With r2SCAN+rVV10, we obtain for the reaction O-H* + CoCp2 → O-Co(C5H5)* + CpH (CoCp2 = bis(cyclopentadienyl)cobalt) at a full inhibitor layer of acetic acid (bound by AcOH + OH* → C2H3O2* + H2O; 3.4 per nm²) on non-crystalline SiO2 with 4.1 surface OH groups per square nanometer (1.45 nm² cell) (remark: not checked against measurements; an unconfirmed saddle; one patch of a glass that a learned potential made; the slab has a lower form) a transition-state energy (relative to the separated reactants) of 0.99 eV, an activation barrier (from the adsorbed state) of 1.60 eV and a shift of the transition-state energy by the inhibitor (inhibited less uninhibited surface, each at its best site) of 0.97 eV. With optB88-vdW//r2SCAN+rVV10, we obtain for the reaction N-H* + HfCp(NMe2)3 → N-Hf(C5H5)(NMe2)2* + HNMe2 (HfCp(NMe2)3 = (cyclopentadienyl)tris(dimethylamido)hafnium) at a full inhibitor layer of acetylacetone (enol) (bound by Hacac + NH2* → C5H7O2* + NH3; 3.4 per nm²) on amorphous Si3N4 with 4.3 NH2 and 4.3 NH per 100 Å² of surface (1.16 nm² cell) (remark: not checked against measurements; from a constrained structure, not a true saddle; its edge-sharing tetrahedra may be unusually reactive; one patch of a glass that a learned potential made; the slab has a lower form) a transition-state energy (relative to the separated reactants) of 7.02 eV, an activation barrier (from the adsorbed state) of 7.89 eV and a shift of the transition-state energy by the inhibitor (inhibited less uninhibited surface, each at its best site) of 7.63 eV. Calculations on the reaction Hf(NEtMe)4 → Hf(NEtMe)3* + NEtMe* (Hf(NEtMe)4 = tetrakis(ethylmethylamido)hafnium) at a full inhibitor layer of (dimethylamino)trimethylsilane (bound by SiMe3(NMe2) → SiC5H14N* + ½ H2; 2.0 per nm²) on bare W(110) surface (1.48 nm² cell) with optB88-vdW//r2SCAN+rVV10 (remark: not checked against measurements; the inhibitors move aside, over an unknown barrier) yield a transition-state energy (relative to the separated reactants) of 1.44 eV, a shift of the transition-state energy by the inhibitor (inhibited less uninhibited surface, each at its best site) of 4.12 eV and a reaction energy (from the separated reactants to the adsorbed products) of 0.56 eV. Calculations on the reaction [C6H6N]* + MoO2Br2 → Br* + [C6H6N]MoO2Br at a full inhibitor layer of aniline (bound by aniline + OH* → C6H6N* + H2O; 4.5 per nm²) on non-crystalline Al2O3 with 7.2 surface OH groups per square nanometer (1.11 nm² cell) with optB88-vdW//r2SCAN+rVV10 (remark: not checked against measurements; from a constrained structure, not a true saddle; one patch of a glass that a learned potential made; the slab has a lower form; the top may be a constrained point on the way into the layer) yield a transition-state energy (relative to the separated reactants) of 1.17 eV.